DFT results

When Zn substituting for Ga next to Sc substituting for Ga in wurtzite gallium nitride (charge 0, spin 1/2, about Cs symmetry, nucleus: Ga with 4 N at 1.93 to 1.96 Å, 1.95 Å from the atom with the most spin) is calculated with PBEsol on HSE06 geometries, the ⁶⁹Ga nuclear quadrupole coupling eQV_zz/h is 10.6 MHz and the N↑ − N↓ in the atom's Voronoi cell is -0.001 electrons. When an interstitial H atom next to Be substituting for Ga in beta-gallium oxide [C2/m] (charge +1, spin 1/2, on the Ga site with 4 O at a mean 1.84 Å, about C1 symmetry, nucleus: Ga with 4 O at 1.82 to 1.87 Å, 3.36 Å from the atom with the most spin) is calculated with r2SCAN on HSE06 geometries, the ⁶⁹Ga nuclear quadrupole coupling eQV_zz/h is 21.3 MHz and the N↑ − N↓ in the atom's Voronoi cell is -0.002 electrons. We ran HSE06 on Ga substituting for Zr next to Cl substituting for O in monoclinic zirconia [P2₁/c] (charge +1, spin 1/2, on the O site with 3 Zr at a mean 2.09 Å, about C1 symmetry, nucleus: Ga with 4 O at 1.89 to 2.07 Å and 1 Cl at 2.34 Å, part of the defect, 2.57 Å from the atom with the most spin) (remark: this charge is never the stable one) and found that its ⁶⁹Ga nuclear quadrupole coupling eQV_zz/h is -15.5 MHz, its electric field gradient asymmetry parameter is 0.30, its N↑ − N↓ in the atom's Voronoi cell is 0.000 electrons, its PAW-sphere s spin population of the atom is -0.002 electrons, its integrated p spin density inside the atomic PAW sphere is -0.003 electrons and its Nd↑ − Nd↓ in the atom's PAW sphere is 0.002 electrons. When Tc substituting for Ga in InGaZnO₄ (IGZO) [P2/m] (Ga and Zn ordered in rows, charge 0, spin 2, about Cs symmetry, nucleus: Ga with 5 O at 1.91 to 2.02 Å, 3.15 Å from the atom with the most spin) is calculated with PBEsol on HSE06 geometries, the ⁶⁹Ga nuclear quadrupole coupling eQV_zz/h is 14.7 MHz and the N↑ − N↓ in the atom's Voronoi cell is 0.010 electrons. We ran HSE06 on Ga substituting for Al next to Ga substituting for Al in alpha-alumina (charge -1, spin 1/2, about C1 symmetry, nucleus: Ga with 4 O at 1.98 to 2.27 Å, part of the defect and with the most spin) (remark: this charge is never the stable one) and found that its ⁶⁹Ga nuclear quadrupole coupling eQV_zz/h is 21.8 MHz, its electric field gradient asymmetry parameter is 0.10, its N↑ − N↓ in the atom's Voronoi cell is 0.435 electrons, its PAW-sphere s spin population of the atom is 0.423 electrons, its integrated p spin density inside the atomic PAW sphere is 0.007 electrons and its Nd↑ − Nd↓ in the atom's PAW sphere is 0.001 electrons. We ran DD-PBE0 on HSE06 geometries on Ga substituting for Si next to Cl substituting for C in 4H-silicon carbide (4H polytype, charge +1, spin 1/2, on the hexagonal site of C and the hexagonal site of Si, about Cs symmetry, nucleus: Ga with 3 C at 1.93 Å and 1 Cl at 2.36 Å, part of the defect, 3.9 Å from the atom with the most spin) and found that its ⁶⁹Ga nuclear quadrupole coupling eQV_zz/h is 105 MHz and its N↑ − N↓ in the atom's Voronoi cell is 0.000 electrons.